H2O2-mediated cleavage of the Ti–N bond in aqueous solution (O–O bond preserved, oxidised titanium nitride surface modelled as a Ti(OH)3-NHTi(OH)3 cluster) (3 added explicit waters, c(etchant) = 1 mol/L, via initial addition of the new group to the metal) was studied in ωB97M-V/SMD//B3LYP-D4 (remark: this method missed its lab check; includes the metal's uptake of water; the metal may hold too few waters; forms with a further bridge, which can be much lower, were left out), where its Eel(reactant complex) − Eel(separated reactants) equals -111.8 kJ/mol, its ΔE‡_el (separated reactants → TS1, Ti-O bond formation) equals -97.9 kJ/mol, its electronic energy change from the isolated reactants to transition state 2 (hydrogen transfer) equals -85.2 kJ/mol, its electronic energy, with respect to the isolated reactants, of the second intermediate with the bond unbroken and a new group other than H2O bound to the metal centre equals -118.7 kJ/mol and its ΔE(TS3, H transfer) relative to isolated reactants equals -108.2 kJ/mol.

Within r²SCAN, a Ga atom (bonded to 5 O; 3.81 Å from the defect) at an O vacancy holding one H (charge +1; as H on metal; the missing O was bonded to 1 In and 2 Ga; nearest metals Ga at 1.8 Å, In at 2.2 Å, Ga at 2.5 Å, Ga at 3.4 Å and Ga at 3.8 Å) in non-crystalline In–Ga–Zn oxide with [In]:[Ga]:[Zn] = 2:3:1 (remark: not checked against measurements; a learned potential made the glass; without the cell's charged background, about 0.2 eV higher per unit of positive charge; with the core hole its sign may differ) is found to have an initial-state gallium 1s core-electron binding energy minus its mean value in the film without defects of 0.38 eV and a defect-induced initial-state shift in the Ga 1s binding energy of the same atom of -0.12 eV.

SiMe3(NMe2) adsorbed on bare diamond(100), with symmetric dimers (2×1) (coverage 0.99 per nm², reacted: split into SiC4H12N (on C) and CH3 (on C), 1 Si-C bond opened) was studied in RPBE-D3//r2SCAN+rVV10 (remark: the same calculation in r2SCAN+rVV10 missed its lab check; other products may be lower), where its energy change on reactive adsorption of the gas-phase molecule (negative if exothermic) equals -3.18 eV.

The etch step (*O)SiF3 + HF(g) + H2O(g) → *OH + H2O(g) + SiF4(g) (HF breaking the last Si-O back bond, with H2O as the proton's relay; once the site has reacted with 2 HF) on α-cristobalite SiO2(101) with 4.9 NH2 per nm² (1.63 nm² cell) was studied in rev-vdW-DF2//r2SCAN+rVV10 (remark: r2SCAN+rVV10 missed its lab check on barriers; a higher saddle may lie on the way; a lower path may exist; the saddle covers only a later part of the step; the surface is metastable, as it has a lower form), where its ΔETS vs. isolated reactants equals -0.39 eV.

Within RPBE on rescaled rev-vdW-DF2 geometries, an atomic F overlayer on the Al-terminated (100) facet of NiAl (10.6 F/nm²) (remark: the same calculation in rev-vdW-DF2 missed its lab check on pure metals; the clean slab may be magnetic; metastable, as a structure with a displaced host atom lies lower) is found to have an average adsorption energy per F atom relative to HF(g) − ½ H2(g), negative if exothermic of -1.74 eV.

Within DD-PBE0 on HSE06 geometries, Ni on Zr's site in monoclinic ZrO2 (P21/c) (charge -1, spin 1/2, about C1 symmetry, nucleus: Zr with 7 O at 2.05 to 2.30 Å, 3.8 Å from the atom with the most spin) (remark: hardly checked against measurements for such a metal; the isotropic part is numerically unsure by about 3 MHz; the isotropic part lacks core polarization) is found to have a ⁹¹Zr isotropic hyperfine coupling constant of 4.50 MHz.

CH3CH2CH2C(ads) → CH3CH2CHC(ads) + H(ads) on RuAl(110) with mixed Al/Ru termination was studied in harmonic transition-state theory on RPBE//rev-vdW-DF2, where its log10 of the forward rate constant in s⁻¹ at 200 °C equals 8.2, its log10 of the forward rate constant in s⁻¹ at 300 °C equals 9.1, its log10 of the forward rate constant in s⁻¹ at 400 °C equals 9.7 and its log10 of the reverse rate constant in s⁻¹ at 300 °C, per site at unit coverages equals 8.7.

Within rev-vdW-DF2, Al(CH3)2 on CH3O-covered, Al-terminated Al3Ta(110) (CH3O coverage 8.6 nm⁻²) (1.4 nm² surface supercell) (remark: this method missed its lab check on clean surfaces; the surface itself rearranges; the layer rearranges into a higher form than its reference, and a lower one may exist; an adsorbed state may be short-lived; the layer has a lower arrangement that the search missed; it binds differently on the clean surface) is found to have an adsorption energy penalty vs. the clean surface (positive = weaker binding) of 0.25 eV.

Within transition-state theory on rev-vdW-DF2//r2SCAN+rVV10, the reaction P(SiH3)3(g) → P(SiH3)2* + SiH3* (dissociative adsorption; P(SiH3)2 goes to the Ge adatom and SiH3 to the Ge rest atom) at an adatom and the nearest rest atom (bare Ge and bare Ge) on clean Ge(111)-2×2 with adatoms (1.66 nm² cell) (remark: r2SCAN+rVV10 missed its lab check on barriers) is found to have a log10 of the rate constant in s⁻¹ from the adsorbed state at 300 °C of 9.3, a log10 of the rate constant in s⁻¹ from the adsorbed state at 400 °C of 9.7 and a log10 of the rate constant in s⁻¹ from the adsorbed state at 500 °C of 10.0.

a single Ru adatom on monolayer h-BN under 1.5% of biaxial tension was studied in r2SCAN+rVV10 (remark: this method missed its lab check on barriers), where its Ed (hopping, easiest direction) equals 0.382 eV.

Within DD-PBE0, a-In-Zn-O (In:Zn = 1:2) containing an O_i defect (at a site where it rests at charge 0 as a peroxide ion, with O bonded to Zn at 1.97 Å, Zn at 2.08 Å, and O bonded to In at 2.13 Å, In at 2.23 Å, Zn at 2.42 Å) (remark: a learned potential made the glass; not checked against measurements, and a related check on crystals missed; a single hole may be bound too weakly; one site in one model; includes a lasting rearrangement of the glass) is found to have a (2-/-) double acceptor level below the conduction band of 1.23 eV and a (2-/-) double acceptor level above the valence band of 1.50 eV.

C on O's site next to Ca on Hf's site in monoclinic HfO2 (P21/c) (in its lowest form at each charge) was studied in r²SCAN (remark: the pair may not be bound; the supercell may bias an open shell's anisotropy; not checked against measurements), where its change in formation energy per unit tensile biaxial strain in the (001) plane for charge state -3 with the Fermi level at the valence band maximum equals -347 meV/% and its first derivative of the defect formation energy with respect to tensile strain, [100] uniaxial stress, q = -3, Fermi level pinned at the top of the valence band equals -200 meV/%.

Within HSE06 ΔSCF on r2SCAN+rVV10 geometries, a C atom (in C9H21O3Ti; bonded to H, O and 2 C; C-O 1.44 Å, C-C 1.51 to 1.52 Å; one of 2 alike) of the adsorbed product of the step O-H* + Ti(OiPr)4 → O-Ti(OiPr)3* + iPrOH on hydroxylated β-Ga2O3(010) (5.8 terminal OH/nm², 5.8 bridging OH/nm²) (areal coverage of 0.73 per square nanometer) (remark: not checked against measurements; the product may have lower forms) is found to have a core-level C 1s binding-energy shift (relative to C bonded to H, O and 2 C in gaseous Ti(OiPr)4) of -0.54 eV.

A N_i center in Pd2Al3 (P-3m1, trigonal) (with one Pd atom displaced off-site) was studied in RPBE + defect scattering theory (remark: not checked against measurements; less reliable, as a host atom has left its site), where its direction-averaged residual resistivity per atomic percent in the dilute limit equals 32.3 μΩ cm per at.%.

A Ga atom (bonded to 4 O; 3.52 Å from the defect) at interstitial H (charge +1; as a hydroxyl; nearest metals Ga at 2.5 Å, Zn at 2.6 Å, In at 3.0 Å, Zn at 3.0 Å and Zn at 3.1 Å) in non-crystalline In–Ga–Zn oxide with [In]:[Ga]:[Zn] = 1:3:6 was studied in r²SCAN (remark: such values missed their lab check; a learned potential made the glass), where its ⁷¹Ga quadrupole coupling C_Q (eQV_zz/h) equals -13.7 MHz and its EFG asymmetry parameter η equals 0.63.

Within r²SCAN, SiGe (space group F-43m) doped with 3.7×10²⁰ cm⁻³ Pb occupying 1.56% of the Ge sublattice (ordered-alloy model without spin-orbit coupling, periodic arrangement of neutral dopant atoms, undoped bulk r2SCAN cell dimensions) (remark: not checked against measurements) is found to have a ΔE_VBM (doped minus undoped, host cores aligned) of 0.028 eV, a Bloch character retained by the valence band edge of 98 %, a fraction of the valence band edge state on lead of 2.1 %, an energy shift of the bottom of the conduction band on doping, with the cores of the host atoms lined up of 0.000 eV, a Bloch spectral weight of the CB edge of 99 % and a percentage contribution of lead to the conduction band minimum (CBM) of 1.0 %.

The removal of one surface atom as H2O(g) on SnO2(110) (rutile, initially clean) + 7.0 HF(ads) per nm² (surface unit cell of 1.29 nm²) was studied in r2SCAN+rVV10 (remark: not checked against measurements; an upper bound; sensitive to the slab's thickness), where its ΔE_removal at the most favorable site found, with any ligands drawn from the surface equals 0.95 eV.

Within harmonic transition-state theory on rev-vdW-DF2, the reaction MoCl4* → MoCl3* + Cl* on Mo(110) precovered with 10.7 NH per nm² (1.12 nm² cell) (remark: this method missed its lab check on clean surfaces' barriers; an adsorbed state may be short-lived; may be too fast, as any rise to the separated fragments isn't counted) is found to have a log10 of the forward rate constant in s⁻¹ at 200 °C of 12.3, a log10 of the forward rate constant in s⁻¹ at 300 °C of 12.3 and a log10 of the forward rate constant in s⁻¹ at 400 °C of 12.4.

the surface step NH3* + F* → NH2* + HF* on an Rh(111) slab carrying 11.9 preadsorbed F atoms per nm² (1.01 nm² surface supercell) was studied in harmonic transition-state theory on optB88-vdW//rev-vdW-DF2 (remark: the same calculation in rev-vdW-DF2 missed its lab check on clean surfaces' barriers; the barrier may be too high, as the path starts above the reactants' lowest state; the saddle has no imaginary mode on a rigid slab), where its log10(kf/s⁻¹) at 200 °C, per site at unit coverages equals -1.7, its log10(kf/s⁻¹) at 300 °C, per site at unit coverages equals 1.0 and its log10(kf/s⁻¹) at 400 °C, per site at unit coverages equals 2.8.

the reaction [Ce(C2H4NO2)2(H2O)5]⁺ + C2H4NO2⁻ ⇌ [Ce(C2H4NO2)3(H2O)3] + 2 H2O in aqueous solution (ligand, in any protonation state: glycinate) was studied in LC-ωPBE-D3(BJ)/SMD//B3LYP-D4 with no outer waters (remark: the same calculation in ωB97M-V/SMD missed its lab check; the method's mean absolute error on like measurements is 10.4 log units), where its log stability constant (log₁₀ K) at 25 °C equals 8.2.

Within HSE06 + transition-state theory with r2SCAN prefactors, an H at an O vacancy site in amorphous In Si oxide with In and Si in the atomic ratio 14:1 (average over sites) (remark: a learned potential made the glass; not checked against measurements; in r2SCAN it would probably ionise first at some sites) is found to have a common logarithm of the jump frequency in s⁻¹ for the lowest-barrier H migration step among metal cations, charge state +1, at 100 °C of -7.3, a common logarithm of the jump frequency in s⁻¹ for the lowest-barrier H migration step among metal cations, charge state +1, at 250 °C of -1.5 and a common logarithm of the jump frequency in s⁻¹ for the lowest-barrier H migration step among metal cations, charge state +1, at 400 °C of 1.7.

Within PBEsol on HSE06 geometries, an Al_Zr-Ti_Hf pair in HfZrO4 (Pc, monoclinic) (polar orthorhombic phase, Hf and Zr in alternate (001) planes, charge 0, spin 1/2, about C1 symmetry, nucleus: Ti with 7 O at 1.89 to 2.60 Å, part of the defect, 3.21 Å from the atom with the most spin) (remark: transition-metal guests' couplings missed their lab check; a lower, rearranged state exists) is found to have a ⁴⁷Ti Fermi contact term a_iso of 0.39 MHz and a ⁴⁷Ti anisotropic hyperfine coupling b (A∥ = a + 2b) of -0.18 MHz.

Within r²SCAN, an Al_Ge-H_i pair in alpha-quartz GeO2 (charge 0, C1 symmetry, atom: the defect's Al, with 4 O as neighbours) is found to have an Einstein wavenumber ν̃_E in the stiffest direction with the remaining atoms held fixed of 607 cm^-1, a middle principal Einstein frequency of the atom with the rest of the lattice held fixed of 581 cm^-1 and a lowest vibrational wavenumber from the single-atom partial Hessian (all other atoms frozen) of 398 cm^-1.

the reaction SiH3N(CH3)2* → N(CH3)2* + SiH3* on Si-terminated MnP-type RhSi(011) (axes b < a < c) precovered with 7.6 Cl per nm² (1.58 nm² surface supercell) was studied in rev-vdW-DF2 (remark: this method missed its lab check on clean surfaces' barriers), where its transition-state energy relative to that on the clean surface, both referenced to the gas phase equals 0.56 eV.

Within r2SCAN-D4/SMD//B3LYP-D4, the aqueous cleavage of the Hf-N bond of HfF3-NHHf(OH)3 (a cluster model of the oxidised surface of a nitride of Hf) by HF with H3O⁺ (3 further explicit waters, etchant at 1 mol/L, its parts already together, a path on which the metal first binds the new group) (remark: this method missed its lab check; includes the metal's uptake of water; the metal may hold too few waters; forms with a further bridge, which can be much lower, were left out) is found to have a ΔGRC relative to isolated reactants (T = 25 °C) of -214.3 kJ/mol, a first transition-state free energy referenced to the reactants at infinite separation (hafnium–fluorine bond formation, 25 °C) of -186.3 kJ/mol, a ΔG of the intermediate vs. separated reactants (bond intact, new ligand other than H2O on the metal, 25 °C) of -245.9 kJ/mol, a ΔG(isolated reactants → transition state 2) for cleavage of the Hf–N bond at 25 °C of -200.1 kJ/mol and a G_rel of the product complex (25 °C, reference: infinitely separated reactants) of -331.2 kJ/mol.

Within r²SCAN, zincblende AlN with 25% Y cation substitution (zero stress, one Al36Y12N48 special quasirandom structure (SQS)) (remark: not checked against measurements) is found to have a relative energy (wurtzite phase = 0) of -65.1 meV per formula unit.

A Pt_Ga center in GaAlSb2 (P-4m2, tetragonal) (ordered alloy) was studied in r2SCAN+rVV10 with HSE06 band edges (remark: spin-orbit coupling matters here, and is left out; less sure for a partly filled d or f shell; a lower state may be missing), where its (-/0) acceptor level above the valence band equals 0.58 eV and its (-/0) acceptor level below the conduction band equals 0.51 eV.

the reaction Pt(MeCp)(CH3)3(g) + 13 O2(g) → Pt(s) + 9 CO2(g) + 8 H2O(g) was studied in optB88-vdW//rev-vdW-DF2 (remark: this method missed its lab check, putting depositions too far uphill), where its reaction energy from total electronic energies equals -54.91 eV, its Gibbs free energy change at 200 °C for gaseous reactants and products each at 1 bar equals -56.07 eV, its Gibbs free energy change at 300 °C for gaseous reactants and products each at 1 bar equals -56.39 eV and its Gibbs free energy change at 400 °C for gaseous reactants and products each at 1 bar equals -56.71 eV.

An O atom (bonded to O, and to W of the surface) of intact adsorbed O2 on clean W(110) (areal coverage of 0.88 per square nanometer) was studied in r2SCAN ΔSCF on r2SCAN+rVV10 geometries (remark: not checked against measurements; at best metastable, as a reacted form is lower), where its shift in O 1s core ionisation energy (binding energy plus adsorbate-free surface work function) relative to oxygen attached to 2 H in H2O gas equals -2.55 eV, its initial-state O 1s binding energy shift (vs. O bound to 2 H in gaseous H2O, work function of the adsorbate-free surface added) equals 3.86 eV and its final-state (FS) term of the O 1s CLS (ref. O bound to 2 H in H2O gas, adsorbate-free surface WF added) equals -6.41 eV.

Within r2SCAN-D4/SMD//B3LYP-D4 with no outer waters, the aqueous conversion of [TiO(C2H3NO2)(OH)2]²⁻ (distorted square pyramidal, singlet, ligand bound by 1 O on N and 1 carbonyl O) to [TiO(C2H4NO2)(OH)3]²⁻ (octahedral, singlet, ligand bound by 1 O on N and 1 carbonyl O, protonated at amide N) (balanced by liquid water; ligand, in any protonation state: acetohydroxamate) (remark: not checked against measurements) is found to have a standard free energy change ΔG° at 25 °C of 24.3 kJ/mol.

Within HSE06-D3(BJ)//r2SCAN+rVV10, the etch reaction NiF2(s) + 2 CH3OH(g) → Ni(OCH3)2(g) + 2 HF(g) of bulk NiF2 (P42/mnm) (remark: only r2SCAN+rVV10 has a lab check's verdict) is found to have a total reaction energy per atom removed of 3.60 eV.

Within r2SCAN-D4/SMD//B3LYP-D4, the aqueous cleavage of the Si-N bond of Si(NH2)2(OH)-NHSiH3 (a cluster model of silicon nitride) by HF2⁻ (2 further explicit waters, etchant at 1 mol/L, associative path) (remark: this method missed its lab check) is found to have a relative Gibbs energy of intermediate 3 (adduct, 25 °C, separated reactants = 0) of 22.5 kJ/mol, a Gibbs energy ΔG of the fourth TS (silicon–nitrogen bond cleavage and hydrogen transfer) relative to the separate reactants at 25 °C of 33.1 kJ/mol and a G_rel of the product complex (25 °C, reference: infinitely separated reactants) of -48.0 kJ/mol.